DFT results

We ran r2SCAN+rVV10 on a substrate-free Hf0.5Zr0.5O2 film with a thickness of 6 cation layers, cut parallel to the (001) plane of the polar Pca21 crystal (polar axis: c, ordering: alternate Hf and Zr planes, cell area: 26 Å², adsorbed per face: 1 H2O/cell, positive-to-negative face transfer: 1 H⁺/cell) (remark: not checked against measurements; sensitive to the arrangement of H; the k-mesh can miss a band edge) and found that its electron affinity (EA) based on the bulk conduction band edge, on the face with positive polarisation charge is 2.27 eV and its bulk-based EA of the negatively polarized surface is 1.18 eV. We ran HSE06 on r2SCAN+rVV10 geometries on a free-standing (101) slab of nonpolar orthorhombic (Pbcn) HfO2 with 8 cation layers (clean slab, indexed to a 4.9 × 5.7 × 5.2 Å bulk cell) (remark: not checked against measurements; the k-mesh can miss a band edge) and found that its bulk-referenced electron affinity (average of the two surfaces) is 1.44 eV. When a slab model of the tetragonal ZrO2 (112) surface (P42/nmc, free-standing, 12 cation layers) (clean slab, indexed to a 3.6 × 3.6 × 5.2 Å bulk cell) is calculated with one-shot HSE06 on r2SCAN+rVV10 orbitals and geometries (remark: not checked against measurements; the k-mesh can miss a band edge), the bulk-referenced electron affinity (average of the two surfaces) is 2.01 eV.